1. amorphous In-Ga-Zn-O (In:Ga:Zn = 3:1:2), O atom (bonded to 2 In and 1 Ga; 3.17 Å from the defect) at an O vacancy (charge 0; the missing O was bonded to 4 In; nearest metals In at 1.7 Å, In at 2.1 Å, In at 2.2 Å, In at 2.4 Å and Ga at 3.4 Å): r2SCAN (remark: not checked against measurements; a learned potential made the glass; includes a lasting rearrangement of the glass; with the core hole its sign may differ) initial-state O 1s binding-energy shift (relative to its element's mean in the defect-free film) -0.54 eV, initial-state O 1s binding-energy shift (relative to the same atom without the defect) -0.19 eV
2. underdense amorphous InGaZnO$_{4}$ of density 5.24 g/cm³, O atom (bonded to 2 In and 1 Ga; 2.33 Å from the defect) at an O vacancy (charge +2; the missing O was bonded to 2 In and 2 Zn; nearest metals In at 2.4 Å, Zn at 2.4 Å, Zn at 2.5 Å, In at 2.7 Å and Ga at 3.4 Å): r2SCAN (remark: not checked against measurements; a learned potential made the glass; without the cell's charged background, about 0.2 eV higher per unit of positive charge; with the core hole its sign may differ) initial-state O 1s binding-energy shift (relative to its element's mean in the defect-free film) 0.50 eV, initial-state O 1s binding-energy shift (relative to the same atom without the defect) 0.42 eV
3. amorphous In-Ga-Zn-O (In:Ga:Zn = 5:1:6), O atom (bonded to 2 In and 2 Zn; 3.16 Å from the defect) at an O vacancy (charge 0; the missing O was bonded to 3 In and 1 Zn; nearest metals In at 1.5 Å, Zn at 1.8 Å, In at 2.3 Å, In at 2.9 Å and Zn at 3.3 Å): r2SCAN (remark: not checked against measurements; a learned potential made the glass; with the core hole its sign may differ) initial-state O 1s binding-energy shift (relative to its element's mean in the defect-free film) 0.12 eV, initial-state O 1s binding-energy shift (relative to the same atom without the defect) 0.06 eV
4. a-InGaO (In:Ga = 1:2), O atom (bonded to 1 In and 2 Ga; 2.88 Å from the defect) at interstitial H (charge -1; as H on metal; nearest metals Ga at 1.5 Å, In at 3.0 Å, In at 3.0 Å, Ga at 3.1 Å and Ga at 3.2 Å): r2SCAN (remark: not checked against measurements; a learned potential made the glass; usually not the lowest form at this charge; without the cell's charged background, about 0.2 eV higher per unit of positive charge; with the core hole its sign may differ) initial-state O 1s binding-energy shift (relative to its element's mean in the defect-free film) 0.52 eV, initial-state O 1s binding-energy shift (relative to the same atom without the defect) 0.11 eV
5. a-InZnO (In:Zn = 1:1), O atom (bonded to 1 In and 2 Zn; 3.09 Å from the defect) at an O vacancy holding one H (charge +1; as H on metal; the missing O was bonded to 2 In and 1 Zn; nearest metals In at 2.0 Å, Zn at 2.1 Å, In at 2.2 Å, In at 3.1 Å and Zn at 3.7 Å): r2SCAN (remark: not checked against measurements; a learned potential made the glass; without the cell's charged background, about 0.2 eV higher per unit of positive charge; with the core hole its sign may differ) initial-state O 1s binding-energy shift (relative to its element's mean in the defect-free film) -0.24 eV, initial-state O 1s binding-energy shift (relative to the same atom without the defect) 0.10 eV
6. amorphous In-Ga oxide (In:Ga = 1:1), O atom (bonded to 3 In; 3.37 Å from the defect) at an O vacancy holding two H (charge +2; as one H on metal and a hydroxyl; the missing O was bonded to 2 In and 1 Ga; nearest metals Ga at 1.9 Å, In at 2.3 Å, In at 2.3 Å, Ga at 3.6 Å and In at 3.7 Å): r2SCAN (remark: not checked against measurements; a learned potential made the glass; without the cell's charged background, about 0.2 eV higher per unit of positive charge; with the core hole its sign may differ) initial-state O 1s binding-energy shift (relative to its element's mean in the defect-free film) 0.31 eV, initial-state O 1s binding-energy shift (relative to the same atom without the defect) 0.28 eV
7. amorphous In-Ga-Zn oxide (In:Ga:Zn = 2:1:1), O atom (bonded to 4 In; 3.60 Å from the defect) at interstitial H (charge +1; as a hydroxyl; nearest metals Zn at 2.5 Å, In at 2.7 Å, In at 2.8 Å, In at 3.2 Å and In at 3.2 Å): r2SCAN (remark: not checked against measurements; a learned potential made the glass; without the cell's charged background, about 0.2 eV higher per unit of positive charge; with the core hole its sign may differ) initial-state O 1s binding-energy shift (relative to its element's mean in the defect-free film) 0.66 eV, initial-state O 1s binding-energy shift (relative to the same atom without the defect) -0.09 eV
8. amorphous In-Ga-Zn-O (In:Ga:Zn = 5:1:3), O atom (bonded to 2 In and 2 Zn; 3.21 Å from the defect) at an O vacancy holding one H (charge -1; as H on metal; the missing O was bonded to 3 In and 1 Zn; nearest metals In at 1.9 Å, Zn at 2.3 Å, In at 2.3 Å, In at 2.5 Å and In at 3.7 Å): r2SCAN (remark: not checked against measurements; a learned potential made the glass; it may ionize in a larger cell; metals trap two of the electrons, and in HSE06 such forms are almost never as stable as charge +1; without the cell's charged background, about 0.2 eV higher per unit of positive charge; with the core hole its sign may differ) initial-state O 1s binding-energy shift (relative to its element's mean in the defect-free film) -0.11 eV, initial-state O 1s binding-energy shift (relative to the same atom without the defect) -0.18 eV
9. amorphous In-Ga-Zn-O (In:Ga:Zn = 10:1:1), O atom (bonded to 4 In; 3.93 Å from the defect) at an O vacancy (charge 0; the missing O was bonded to 4 In; nearest metals In at 2.0 Å, In at 2.0 Å, In at 2.5 Å, In at 3.0 Å and Zn at 3.4 Å): r2SCAN (remark: not checked against measurements; a learned potential made the glass; it may ionize in a larger cell; with the core hole its sign may differ) initial-state O 1s binding-energy shift (relative to its element's mean in the defect-free film) 0.01 eV, initial-state O 1s binding-energy shift (relative to the same atom without the defect) -0.03 eV
10. a-InGaO (In:Ga = 3:1), O atom (bonded to 2 In and 1 Ga; 3.35 Å from the defect) at interstitial H (charge -1; as a hydroxyl; nearest metals Ga at 2.4 Å, Ga at 2.5 Å, In at 2.7 Å, Ga at 2.8 Å and In at 3.0 Å): r2SCAN (remark: not checked against measurements; a learned potential made the glass; it may ionize in a larger cell; metals trap two of the electrons, and in HSE06 such forms are almost never as stable as charge +1; includes a lasting rearrangement of the glass; without the cell's charged background, about 0.2 eV higher per unit of positive charge; with the core hole its sign may differ) initial-state O 1s binding-energy shift (relative to its element's mean in the defect-free film) -0.12 eV, initial-state O 1s binding-energy shift (relative to the same atom without the defect) -0.53 eV
11. a-InGaO (In:Ga = 2:1), O atom (bonded to 3 In and 1 Ga; 3.59 Å from the defect) at an O vacancy (charge +2; the missing O was bonded to 1 In and 2 Ga; nearest metals Ga at 2.3 Å, Ga at 2.4 Å, In at 2.4 Å, Ga at 3.1 Å and Ga at 3.1 Å): r2SCAN (remark: not checked against measurements; a learned potential made the glass; the structure isn't a minimum in HSE06; includes a lasting rearrangement of the glass; without the cell's charged background, about 0.2 eV higher per unit of positive charge; with the core hole its sign may differ) initial-state O 1s binding-energy shift (relative to its element's mean in the defect-free film) 0.58 eV, initial-state O 1s binding-energy shift (relative to the same atom without the defect) 0.00 eV
12. amorphous In-Ga-Zn-O (In:Ga:Zn = 1:3:2), O atom (bonded to 1 In and 2 Ga; 1.89 Å from the defect) at interstitial H (charge -1; as a hydroxyl; nearest metals Zn at 2.6 Å, Ga at 2.6 Å, Ga at 2.7 Å, In at 3.3 Å and In at 3.3 Å): r2SCAN (remark: not checked against measurements; a learned potential made the glass; metals trap two of the electrons, and in HSE06 such forms are almost never as stable as charge +1; without the cell's charged background, about 0.2 eV higher per unit of positive charge; with the core hole its sign may differ) initial-state O 1s binding-energy shift (relative to its element's mean in the defect-free film) 0.01 eV, initial-state O 1s binding-energy shift (relative to the same atom without the defect) 0.34 eV
13. amorphous form of Ga$_{2}$O$_{3}$, O atom (bonded to 3 Ga; 2.62 Å from the defect) at an O vacancy holding two H (charge 0; as two H on metals; the missing O was bonded to 3 Ga; nearest metals Ga at 1.8 Å, Ga at 1.8 Å, Ga at 2.5 Å, Ga at 3.1 Å and Ga at 3.5 Å): r2SCAN (remark: not checked against measurements; a learned potential made the glass; with the core hole its sign may differ) initial-state O 1s binding-energy shift (relative to its element's mean in the defect-free film) -0.13 eV, initial-state O 1s binding-energy shift (relative to the same atom without the defect) 0.00 eV
14. amorphous In-Ga-Zn-O (In:Ga:Zn = 4:2:3), O atom (bonded to 3 In and 1 Zn; 3.15 Å from the defect) at interstitial H (charge -1; as H on metal; nearest metals In at 1.8 Å, In at 2.0 Å, Ga at 2.1 Å, In at 2.6 Å and In at 3.5 Å): r2SCAN (remark: not checked against measurements; a learned potential made the glass; usually not the lowest form at this charge; without the cell's charged background, about 0.2 eV higher per unit of positive charge; with the core hole its sign may differ) initial-state O 1s binding-energy shift (relative to its element's mean in the defect-free film) 0.01 eV, initial-state O 1s binding-energy shift (relative to the same atom without the defect) -0.19 eV
15. amorphous In-Ga-Zn-O (In:Ga:Zn = 2:2:1), O atom (of a hydroxyl; neighbours Zn at 1.99 Å (which has 4 O), Ga at 2.05 Å (5 O), In at 2.24 Å (4 O); H at 0.977 Å; 0.98 Å from the defect) at interstitial H (charge -1; as a hydroxyl; nearest metals Ga at 2.3 Å, In at 2.4 Å, In at 2.4 Å, Zn at 2.5 Å and Ga at 2.5 Å): r2SCAN (remark: not checked against measurements; a learned potential made the glass; it may ionize in a larger cell; metals trap two of the electrons, and in HSE06 such forms are almost never as stable as charge +1; without the cell's charged background, about 0.2 eV higher per unit of positive charge; with the core hole its sign may differ) initial-state O 1s binding-energy shift (relative to its element's mean in the defect-free film) 0.29 eV, initial-state O 1s binding-energy shift (relative to the same atom without the defect) 0.27 eV
16. amorphous In-Ga-Zn-O (In:Ga:Zn = 1:2:1), O atom (bonded to 1 In and 2 Ga; 3.08 Å from the defect) at an O vacancy holding two H (charge 0; as two H on metals; the missing O was bonded to 1 In, 2 Ga and 1 Zn; nearest metals Zn at 1.9 Å, Ga at 2.0 Å, In at 2.2 Å, Ga at 3.0 Å and Ga at 3.2 Å): r2SCAN (remark: not checked against measurements; a learned potential made the glass; includes a lasting rearrangement of the glass; with the core hole its sign may differ) initial-state O 1s binding-energy shift (relative to its element's mean in the defect-free film) 0.45 eV, initial-state O 1s binding-energy shift (relative to the same atom without the defect) 0.12 eV